crystal  system  method  remark  core-level Zr 3d5/2 binding energy (from the vacuum level of the adsorbate-free surface, calibrated to one measured line) [eV]
hydroxylated monoclinic ZrO2(-111) surface (4.5 bridging OH/nm²)  surface Zr atom (bonded to 7 O; 1.6 Å below the adsorbate-free surface's top heavy atom) beside reacted H2S (split into SH (on Zr) and H (on O)), coverage 0.75 per nm²  PBEsol ΔSCF on r2SCAN+rVV10 geometries  its lab check passed, but had no case like this; its calibration, in a metal, may not carry over; other products may be lower; less sure for a transition metal in a compound  185.59